Within rev-vdW-DF2, a 2D slab of CdI2-type iron(II) bromide (1L) is found to have a work function of 5.41 eV.

A 2D slab of 3R-molybdenum diselenide (R3m) (4-layer stack) was studied in HSE06@PBE (remark: doubtful), where its electron affinity equals 3.59 eV.

When bulk Hg3Li (DO_19, P63/mmc) is measured, the band gap is 0 eV (a metal, no gap). Within PBEsol, the (0001) surface of Hg3Li (P63/mmc) (7.2 Å film) is found to have a calculated band gap of 0.00 eV.

Within PBE, Ni2ZnO4 (I41/a) is found to have a net moment of 0.29 μB per atom.

HfSiC2 (P3m1) was studied in PBEsol (remark: doubtful: it includes the strain energy of another functional's geometry), where its energy of formation equals -0.10 eV per atom.

TiTa2Si6 (C222) was studied in PBE, where its density of states within about 0.2 eV of the Fermi level equals 0.243 states/eV per atom, its shear modulus (Hill average) equals 137.2 GPa, its Young's modulus (Hill average) equals 325.1 GPa, its Poisson's ratio (Hill average) equals 0.184, its longitudinal speed of sound in a polycrystal equals 6.942 km/s and its transverse speed of sound in a polycrystal equals 4.318 km/s.

Within PBEsol, the (10-10) face of CrPtTe4 (P-3m1) (13.7 Å thick film) is found to have a mean distance to the nearest neighbour of 2.631 Å, a distance between the film's outermost nuclei of 12.61 Å and a shortest distance between two atoms of 2.563 Å.

Within PBE+D3(BJ), a 2D slab of titanium disulfide (TiS2) (P-3m1) (3-layer stack) is found to have a work function of 5.82 eV.

Nb replacing vanadium in Fe2VN3 (P3m1) (1 of 4 replaced) was studied in PBEsol (remark: doubtful), where its substitution energy equals 0.39 eV.

The (010) surface of HfTiN2 (Pmmn) (6.6 Å film) was studied in r2SCAN+rVV10, where its calculated band gap equals 0.00 eV.

Within PBEsol, Cd replacing Ga in Be4ReGa (F-43m) (1 of 4 replaced) (remark: doubtful) is found to have a change in volume per atom of 2.322 %.

Within WC, a 2D slab of TaMoS4 is found to have a work function of 5.96 eV.